When chalcopyrite CdSnAs2 (#122) is calculated with SOGGA, the E_form is -0.05 eV per atom. When it is measured, the formation enthalpy is -60.7 kJ/mol.
When SrMgPd2 (#166) is calculated with HSE06, the E_form is -0.73 eV per atom.
When YZr2Au (#99) (same cell size and shape as YZr2Ni) is calculated with r²SCAN (remark: doubtful), the intrinsic resistivity at 300 K is 133.4 μΩ cm.
When Ca6SnO8 (#225) is calculated with PBEsol, the static k value is 12.3.
We ran revTPSS on ZnLaPtAu (#160) and found that its N(E) within ~0.2 eV of EF is 0.425 states/eV per atom and its mean Fermi velocity ⟨vF⟩ is 6.292 10⁵ m/s.
When Mg2La2Ag3AuAl2 (#5) is calculated with TM, the V/N is 22.0 Å3/atom.
When LaPd4Al3 (#166) is calculated with HSE06, the N(E) within ~0.2 eV of EF is 0.348 states/eV per atom, the arithmetic mean of the Voigt and Reuss shear moduli is 44.89 GPa, the isotropic Young's modulus in the Voigt–Reuss–Hill (VRH) scheme is 118.6 GPa, the elastic tensor component C11 is 189.8 GPa, the elastic tensor component C12 is 90.14 GPa and the elastic tensor component C13 is 73.99 GPa.
We ran HSE06 on AgAl4 (#12) and found that its E_form is 0.00 eV per atom.